Formula; Case; Theory; Remark; Reaction energy with each species adsorbed separately [eV]
reaction Ru(CH2CHCHCH2)(PhEt)* → Ru(cyclo[C(CH2CH2)CHCHCHCHCH])(CH2CHCHCH2)* + H* on Ru(10-15); PhEt: ethylbenzene; RPBE//rev-vdW-DF2; "this method puts whole depositions too far uphill; a bond is so stretched that an adsorbate may be little more than its pieces"; -1.01
the reaction AlF* → Al* + F* on Mo(321); -; optB88-vdW//rev-vdW-DF2; this method puts whole depositions too far uphill; -0.18